DFT results

Crystal & Case & Theory & Remark & Static k value perpendicular to the c-axis at fixed strain & Static dielectric constant along c at fixed strain \\
\hline
wurtzite GaN with 4.17% Fe on the cation sublattice & cell and ions relaxed to zero stress, single Ga$_{46}$Fe$_{2}$N$_{48}$ SQS cell & hybrid DFT (HSE06) & not checked against measurements & 9.44 & 10.48 \\